Computed values

Q: What does r²SCAN (on a learned potential's structures, which DFT didn't relax again where its forces were small, with any size correction from that potential's own relaxations) give for Ca2AlTiSi2O9F in P1?
A: The migration barrier for interstitial H in all three directions is 0.717 eV.

Task: estimate the r²SCAN (on a learned potential's structures, which DFT didn't relax again where its forces were small, with any size correction from that potential's own relaxations) result for LiIn(CO3)2 in R-3 (ion: H, by: interstitial, directions: 3) (remark: here with no correction for the supercell's size).
Answer: migration barrier for interstitial H in all three directions 0.546 eV

Task: estimate the r²SCAN+U (on a learned potential's structures, which DFT didn't relax again where its forces were small, with any size correction from that potential's own relaxations) result for double perovskite Ba2MnMoO6 in Fm-3m, #225.
Answer: migration barrier for interstitial H in all three directions 0.602 eV

Task: estimate the r²SCAN (on a learned potential's structures, which DFT didn't relax again where its forces were small, with any size correction from that potential's own relaxations) result for BaGe2O5 in Cmce, #64.
Answer: migration barrier for interstitial H in all three directions 1.451 eV

Q: What does r²SCAN+U (on a learned potential's structures, which DFT didn't relax again where its forces were small, with any size correction from that potential's own relaxations) give for calcite-type VBO3?
A: The migration barrier for interstitial H in all three directions is 1.24 eV.

Q: What does r²SCAN (on a learned potential's structures, which DFT didn't relax again where its forces were small, with any size correction from that potential's own relaxations) give for Ba3GeO5 in I4/mcm, #140 (ion: H, by: interstitial, directions: 3)?
A: The migration barrier for interstitial H in all three directions is 1.287 eV.

Q: What does r²SCAN (on a learned potential's structures, which DFT didn't relax again where its forces were small, with any size correction from that potential's own relaxations) give for Ca3Al2O6 (calcium aluminum oxide) in I4/mmm, #139?
A: The migration barrier for interstitial H in all three directions is 0.68 eV.

Q: What does r²SCAN+U (on a learned potential's structures, which DFT didn't relax again where its forces were small, with any size correction from that potential's own relaxations) give for NdVO3 in P21/m?
A: The migration barrier for interstitial H in all three directions is 0.566 eV.

Task: estimate the r²SCAN (on a learned potential's structures, which DFT didn't relax again where its forces were small, with any size correction from that potential's own relaxations) result for Ba3In2O6 (barium indium oxide) in I4/mmm, #139.
Answer: migration barrier for interstitial H in all three directions 0.688 eV

Q: What does r²SCAN (on a learned potential's structures, which DFT didn't relax again where its forces were small, with any size correction from that potential's own relaxations) give for BaZn2(AsO4)2 in P2_1/c, #14?
A: The migration barrier for interstitial H in all three directions is 0.754 eV.

Q: What does r²SCAN (on a learned potential's structures, which DFT didn't relax again where its forces were small, with any size correction from that potential's own relaxations) give for double perovskite Ba2InNbO6?
A: The migration barrier for interstitial H in all three directions is 0.454 eV.

Q: What does r²SCAN+U (on a learned potential's structures, which DFT didn't relax again where its forces were small, with any size correction from that potential's own relaxations) give for KMoO(PO4)Cl in P4/nmm, #129 (remark: here with no correction for the supercell's size)?
A: The migration barrier for interstitial H in all three directions is 0.802 eV.

Task: estimate the r²SCAN+U (on a learned potential's structures, which DFT didn't relax again where its forces were small, with any size correction from that potential's own relaxations) result for NaCaMnO4 (sodium calcium manganese oxide) in Pnma, #62 (ion: H, by: interstitial, directions: 3).
Answer: migration barrier for interstitial H in all three directions 0.511 eV

Task: estimate the r²SCAN (on a learned potential's structures, which DFT didn't relax again where its forces were small, with any size correction from that potential's own relaxations) result for Gd2MgO4 (gadolinium magnesium oxide) in Pnma, #62 (remark: here with no correction for the supercell's size).
Answer: migration barrier for interstitial H in all three directions 1.046 eV

Q: What does r²SCAN+U (on a learned potential's structures, which DFT didn't relax again where its forces were small, with any size correction from that potential's own relaxations) give for spinel MnO2?
A: The migration barrier for interstitial H in all three directions is 1.69 eV.

Q: What does r²SCAN (on a learned potential's structures, which DFT didn't relax again where its forces were small, with any size correction from that potential's own relaxations) give for ordered Mg0.25Zn0.75O in Cm, #8?
A: The migration barrier for interstitial H in all three directions is 0.81 eV.